Crystal  Case  Method  Remark  Result
surface reaction AlH(CH3)I* → Al(CH3)I* + H* over η2-CuAl(001) (Al/Cu termination, b < c < a setting)  -  harmonic transition-state theory on rev-vdW-DF2  this method missed its lab check on barriers; no saddle was found on the path  log10(k1/s⁻¹), forward step, T = 200 °C 8.1; log10(k1/s⁻¹), forward step, T = 300 °C 9.2; log10(k1/s⁻¹), forward step, T = 400 °C 10.0; log₁₀(k_−1/s⁻¹), reverse step, per site with θ = 1 for each reacting adsorbate, T = 300 °C 11.3; log10 of the reactive sticking coefficient at 300 °C 0.0
decomposition of surface-bound CH3OH to surface-bound CH2OH and H on Mo(110) with 1.8 coadsorbed CH2CHCHCH2 per nm²  1.12 nm² of surface per periodic cell  harmonic transition-state theory on r²SCAN+rVV10//rev-vdW-DF2  the same calculation in rev-vdW-DF2 missed its lab check on clean surfaces' barriers; the layer has a lower arrangement that the search missed  log10(k1/s⁻¹), forward step, T = 200 °C 5.6; log10(k1/s⁻¹), forward step, T = 300 °C 6.7; log10(k1/s⁻¹), forward step, T = 400 °C 7.5; log₁₀(k_−1/s⁻¹), reverse step, per site with θ = 1 for each reacting adsorbate, T = 300 °C -1.6
elementary step RhCl(CO)2* → RhCl(CO)* + CO* on Rh(211) at an H precoverage of 11.2 nm⁻²  1.07 nm² of surface per periodic cell  harmonic transition-state theory on rev-vdW-DF2  this method missed its lab check on clean surfaces' barriers; the barrier may be too high, as the path starts above the reactants' lowest state; may be too fast, as any rise to the separated fragments isn't counted  log10(k1/s⁻¹), forward step, T = 200 °C 9.6; log10(k1/s⁻¹), forward step, T = 300 °C 10.1; log10(k1/s⁻¹), forward step, T = 400 °C 10.5
SiH3SiH2SiH2* decomposition to SiH3SiH2* and SiH2* over the Si-terminated (210) facet of HfSi (lattice parameters ordered b < c < a)  -  harmonic transition-state theory on RPBE//rev-vdW-DF2  an adsorbate has partly split; the saddle has no imaginary mode on a rigid slab  log10(k1/s⁻¹), forward step, T = 200 °C 10.1; log10(k1/s⁻¹), forward step, T = 300 °C 10.6; log10(k1/s⁻¹), forward step, T = 400 °C 11.0; log₁₀(k_−1/s⁻¹), reverse step, per site with θ = 1 for each reacting adsorbate, T = 300 °C 8.1